| compound | space group | case | theory | result |
|---|---|---|---|---|
| orthorhombic TiCoSi (titanium cobalt silicide) | Pnma | -1.5% [010] uniaxial strain | GGA-PBE | maximum first-shell bond length around silicon 2.630 angstrom; average strain perpendicular to the loading direction 0.500 % |
| Co3Ni2Si10 | C2/m | -1% uniaxial strain along [001] | GGA-PBEsol | maximum first-shell bond length around silicon 2.681 angstrom; average strain perpendicular to the loading direction 0.239 % |
| triclinic SiGe3N4O2 | P1 | +1.6% [010] uniaxial strain | GGA-PBE | maximum first-shell bond length around silicon 1.753 angstrom; average strain perpendicular to the loading direction -0.390 % |
| orthorhombic WMo2Si6 (tungsten molybdenum silicide) | C222 | -2.4% [001] uniaxial strain | r²SCAN | maximum first-shell bond length around silicon 2.700 angstrom; average strain perpendicular to the loading direction 0.658 % |
| monoclinic PdPtGeSi | Pm | +1.5% (001) biaxial strain | GGA-PBEsol | maximum first-shell bond length around silicon 2.964 angstrom; perpendicular strain ε_⊥ along the (001) normal -1.577 % |
| SnSiO4 | C2 | +2.4% biaxial strain in the (010) plane | GGA-PBE | maximum first-shell bond length around silicon 1.637 angstrom; perpendicular strain ε_⊥ along the (010) normal -1.199 % |
| monoclinic WMoSi4 (tungsten molybdenum silicide) | P2 | -1% (001) biaxial strain | GGA-PBEsol | maximum first-shell bond length around silicon 2.688 angstrom; perpendicular strain ε_⊥ along the (001) normal 0.532 % |
| TiSi | Cmmm | -1.5% biaxial strain in the (001) plane | GGA-PBE | maximum first-shell bond length around silicon 2.824 angstrom; perpendicular strain ε_⊥ along the (001) normal 1.254 % |
| W5GeSi9 | Fmm2 | -2% biaxial strain in the (001) plane | GGA-PBE | maximum first-shell bond length around silicon 2.691 angstrom; perpendicular strain ε_⊥ along the (001) normal 0.819 % |
| monoclinic SiGe | Cm | -3% [100] uniaxial strain | DFT-LDA | maximum first-shell bond length around silicon 2.384 angstrom; average strain perpendicular to the loading direction 0.731 % |
| C49 titanium disilicide | Cmcm | +0.75% [010] uniaxial strain | GGA-PBEsol | maximum first-shell bond length around silicon 3.119 angstrom; average strain perpendicular to the loading direction -0.120 % |
| SrHg2Si2 | Imm2 | +1.2% biaxial strain in the (001) plane | GGA-PBE | maximum first-shell bond length around silicon 2.791 angstrom; perpendicular strain ε_⊥ along the (001) normal -0.739 % |
| orthorhombic TaV2NbSi4 (tantalum vanadium niobium silicide) | Pmmm | pressurized to 12 GPa | GGA-PBEsol | maximum first-shell bond length around silicon 2.842 angstrom; volume strain ε_V -5.853 % |
| orthorhombic hafnium silicate | Cmmm | pressurized to 3 GPa | GGA-PBEsol | maximum first-shell bond length around silicon 1.870 angstrom; volume strain ε_V -1.129 % |
| Ge3Si7 | Cm | +1.2% uniaxial strain along [100] | GGA-PBE | maximum first-shell bond length around silicon 2.449 angstrom; average strain perpendicular to the loading direction -0.214 % |
| orthorhombic GeSi7 | Cmm2 | - | GGA-PBE | maximum first-shell bond length around silicon 2.454 angstrom |